First-principles data

Ba2BiTe (C2/m, no. 12); r2SCAN+rVV10; volume magnetization μ_0M: 0.00 T; E(lowest non-FM order) − E(FM): -11 meV per magnetic atom